Computed values

## Mo(110), with half a layer of O in threefold hollows (2×1), surface Mo atom (bonded to O and 10 Mo, and to 2 O of the adsorbate; 1.0 Å below the adsorbate-free surface's top heavy atom) beside reacted 2,2,6,6-tetramethyl-3,5-heptanedione (enol) (split into C11H19O2 (on Mo) and H (on O)), coverage 0.55 per nm²
PBEsol ΔSCF on r2SCAN+rVV10 geometries results
remark: its lab check passed, but had no case like this; other products may be lower
Mo 3d5/2 core-level binding energy relative to E_F (calibrated against one experimental peak): 228.38 eV
ΔE_B(Mo 3d5/2) relative to the substrate line: 0.48 eV